Calculated properties

chlorine-terminated m-HfO2(-111) with a Cl surface density of 9.2 nm⁻², reaction Hf(hfac)* + Cl* + Hhfac(g) → Hf(hfac)2* + HCl(g) at a top Hf atom (originally bonded to 4 O and 3 Cl), 1.31 nm² cell by rev-vdW-DF2//r2SCAN+rVV10 (remark: not checked against measurements; includes the strain of a crowded layer; may include a rearrangement of the surface) → ligand uptake energy (negative = exothermic) -0.19 eV
a-WO3 with 4.1 OH/nm² (W native oxide model), tricarbonyl(trimethylenemethane)ruthenium adsorbed on a full inhibitor layer of butylphosphonic acid (bound by BuPO3H2 + OH* → PC4H10O3* + H2O; 1.4 per nm²), less one molecule per cell,, 1.46 nm² cell by rev-vdW-DF2//r2SCAN+rVV10 (remark: not checked against measurements; one patch of a glass that a learned potential made) → energy of molecular adsorption, with negative values meaning bound -0.62 eV
amorphous multicomponent oxide with In, Ga and Zn cations in a mole ratio of 3:2:1, Zn atom (bonded to 5 O at 1.93 to 2.18 Å), defect-free, quenched sample 2 by r2SCAN with semicore states (remark: such values missed their lab check; a learned potential made the glass) → ⁶⁷Zn quadrupole coupling constant (C_Q) 26.8 MHz
clean Ru(0001) surface, band of the Ru-N stretch of NH2 bonded to N and Ru (mixed with the skeletal bend at NH bonded to N and two Ru; one mode per cell) at the reacting site after the step N2H4 → NHNH2* + H* (N2H4 dissociates at a bond to H), 1.0 nm² cell by rev-vdW-DF2 (remark: such values missed their lab check in r2SCAN+rVV10; the product may have lower forms) → harm. freq. 408 cm-1